First-principles data

Bi<sub>2</sub>In<sub>2</sub>CdMg<sub>3</sub> [Fmmm] by HSE06 => formation energy -0.09 eV atom⁻¹